Simulation summary

rev-vdW-DF2 gives the band of the rock of SiH2 bonded to C and Si (mixed with the motion of the slab's own bonds; one mode per cell) at the reacting site before the step SiH2CH3* → SiH* + CH4(g) (at two bonded surface atoms (Si-SiH2CH3 and Si-H)) on otherwise H-covered Si(110) (1.3 nm² cell) (remark: less sure, as it couples to atoms that were held) an ω_harm of 432 cm^-1.